Simulation summary

r²SCAN gives an In atom (neighbours O at 2.10, 2.10, 2.12, 2.22 and 2.33 Å; nearest metal Zn at 2.95 Å; 2.51 Å from the defect) at an O vacancy (charge +1; the missing O was bonded to 1 In and 3 Ga; nearest metals Ga at 2.0 Å, Ga at 2.3 Å, Ga at 2.4 Å, In at 2.5 Å and Ga at 3.7 Å) in InGaZnO₄ (amorphous) (remark: a learned potential made the glass; it may ionize in a larger cell; this form is never the stable one in HSE06) a s-like net spin within the atom's PAW radius of 0.004 electrons, a p-electron spin moment of the atom within its PAW sphere of 0.001 electrons and a d spin density integrated over the atom's PAW sphere of 0.001 electrons.